Simulation summary

BaTe2Y in No. 166
functional: r²SCAN+rVV10
unscreened plasma frequency: 3.78 eV
root mean square (RMS) electron velocity on the Fermi surface: 6.44 ×10⁵ m/s
λ × ρ_0: 23.1 ×10⁻¹⁶ Ω m²
smallest principal plasma frequency: 3.52 eV
highest plasma frequency ω_p in any direction: 3.90 eV
ρλ product along the best axis: 21.8 ×10⁻¹⁶ Ω m²

C13H13F2NO5 in No. 2
functional: r²SCAN+rVV10
energy above the convex hull: 336 meV/atom
cohesive energy: 4.83 eV/atom
density: 1.66 g cm⁻³

Co5GeY12 in No. 71
functional: DFT-r2SCAN
net magnetization: 0.00 μ_B/atom

Au2Mg3Rh in No. 123
functional: DFT-r2SCAN
N(E_F) including spin-orbit coupling: 0.29 per eV per atom

Bi3SeY4 in No. 65
functional: r²SCAN+rVV10
interband imaginary permittivity ε″ at 0.5 eV: 2.3
interband imaginary permittivity ε″ at 0.75 eV: 1.2
interband imaginary permittivity ε″ at 1 eV: 3.1
interband imaginary permittivity ε″ at 1.25 eV: 6.2
interband imaginary permittivity ε″ at 1.5 eV: 7.0
interband imaginary permittivity ε″ at 2 eV: 10

Tl2PbGeCl6 in C2/m
functional: r²SCAN+rVV10
energy separation ΔE to the next valence band: 1.75 eV

FeO6PtSn in No. 102
functional: DFT-HSE06
magnitude of the largest Fe magnetic moment within atomic spheres: 4.04 Bohr magnetons
magnitude of the largest Pt magnetic moment within atomic spheres: 0.33 Bohr magnetons
magnitude of the largest O magnetic moment within atomic spheres: 0.24 Bohr magnetons

Sr2PdAl2 in C2/c
functional: DFT-r2SCAN
unscreened plasma frequency: 2.61 eV
root mean square (RMS) electron velocity on the Fermi surface: 3.83 ×10⁵ m/s
λ × ρ_0: 30.0 ×10⁻¹⁶ Ω m²
smallest principal plasma frequency: 2.03 eV
highest plasma frequency ω_p in any direction: 3.31 eV
ρλ product along the best axis: 19.9 ×10⁻¹⁶ Ω m²